First-principles data

Pt2CuZn [#139] / r²SCAN / volume: 13.8 Å³ per atom
Sr2Sn4TeS5 [#5] / SOGGA (remark: doubtful) / electron effective mass: 0.45 electron masses
RbMgSbI6 [#149], at a pressure of 2 GPa / GGA-PBEsol / mean electronic relative permittivity: 5.170 / long-wavelength refractive index (mean over directions): 2.274 / birefringence (extraordinary less ordinary index): -0.166
Ga5P3Sb2 [#44] / GGA-PBEsol / transverse speed of sound in a polycrystal: 2.930 km/s / elastic Debye temperature: 339.6 K